{"formula": "SrCoPd", "sg": "C2/m", "xc": "DFT-r2SCAN", "volume [Å³/atom]": 21.6}